DFT results

Na2Y4SnSe2S6 (C2/m) | r2SCAN | bulk modulus B 49 GPa